A neutral Ge vacancy (V_Ge) (site 6 of 6) in Ge3C (P3m1) (32 atoms/cell) was studied in MS2 (remark: doubtful: a label or description may not fit the structure that was computed), where its density of states within about 0.4 eV of the Fermi energy equals 0.169 states/eV per atom. Within Stillinger-Weber (force field), Zn5SSe2Te2 (Cm) is found to have a VRH shear modulus G of 33.63 GPa, a Young's modulus E in the Hill approximation of 88.78 GPa, a Poisson's ratio (Voigt–Reuss–Hill average) of 0.320, an isotropic aggregate V_P of 4.931 km s⁻¹, a S-wave velocity of the polycrystalline material of 2.536 km s⁻¹ and a Debye temperature derived from elastic moduli of 291.0 K. The (100) surface of CoNi2Si6 (I4/mmm) (7.6 Å film) was studied in DFT-PBE, where its density of states within about 0.2 eV of the Fermi energy equals 0.279 states/eV per atom. Au substituting for Ni in CoPt2NiSi4 (Pm) (1 in 4) was studied in DFT-r2SCAN, where its density of states within about 0.4 eV of the Fermi energy equals 0.284 states/eV per atom.